Formula; Symmetry; System; Functional; Remark; Result
Bi2Se2Te; R3m; sheet, 2 layers; PBEsol+D3; doubtful; ionization energy 5.0 eV
In4AlAs5; I-4; Ga substituting for In, 1 in 16; r2SCAN; -; "lattice constant a 9.471 Å; lattice constant c 5.997 Å; mean distance from the doped site to its 4 nearest neighbours 2.487 Å; change in volume per atom -1.092 %"
Ba3O6Zr2; I4/mmm, No. 139; neutral oxygen interstitial (O_i), vs. pure elements, 33 atoms/cell; MACE-MPA-0 (machine-learned potential); -; defect formation energy -4.1 eV
hexagonal tripotassium bismuthide; P63/mmc, No. 194; (0001) face, film thickness 16.3 Å; HISS+SOC; -; calculated band gap 0.3 eV